First-principles data

Q: What does N12 give for In₆AlGaAs₂Sb₆ [Cm]?
A: The alloy formation enthalpy from the R3m parent compounds In₃GaAsSb₃ and In₃AlAsSb₃ is 0.396 meV per atom.